[r²SCAN+rVV10//rev-vdW-DF2] HCHO* → CH2* + O* on Ru(0001) with 1.3 1,5-cyclooctadiene molecules per nm² preadsorbed, 1.59 nm² cell, cod: 1,5-cyclooctadiene (remark: the same calculation in rev-vdW-DF2 missed its lab check on clean surfaces' barriers): activation barrier from the adsorbed reactant = 0.95 eV, reverse activation barrier from the separately adsorbed products = 2.12 eV
[rev-vdW-DF2] reaction Rh(CH2CHCHCH2)(Cp)* → Rh(cyclo[CCHCHCHCH])(CH2CHCHCH2)* + H* on Rh(211) precovered with 7.9 NH per nm², surface cell area 1.78 nm² (remark: this method missed its lab check on clean surfaces' barriers): activation barrier from the adsorbed reactant = 0.77 eV, energy of the transition state relative to the gas-phase reactant = -0.20 eV
[rev-vdW-DF2] bond cleavage in HCHO* yielding HCO* and H* on the (111) facet of Ir after preadsorption of 1.9 C5H4Et per nm², surface cell area 1.61 nm² (remark: this method missed its lab check on clean surfaces' barriers; the saddle is mainly another motion than the bond's breaking): activation barrier from the adsorbed reactant = 0.13 eV, reverse activation barrier from the separately adsorbed products = 0.56 eV
[RPBE//rev-vdW-DF2] *CH2N → *HCN + *H on Ni2Al3(10-11) (Al-terminated): activation barrier from the adsorbed reactant = 1.31 eV